Computed values

PBEsol ΔSCF on r2SCAN+rVV10 geometries run on bare Ir(111), surface Ir atom (bonded to 9 Ir, and to O and C of the adsorbate; 0.1 Å above the adsorbate-free surface's top heavy atom) beside intact adsorbed CoCp(CO)2, coverage 0.98 per nm² (remark: its lab check passed, but had no case like this; partly dissociated, with a bond stretched by over 18%; at best metastable, as a reacted form is lower) finished: Ir 4f7/2 BE (vs. E_F, one-point calibration to experiment) = 60.59 eV, Ir 4f7/2 chemical shift referenced to the substrate's own Ir 4f7/2 line = -0.21 eV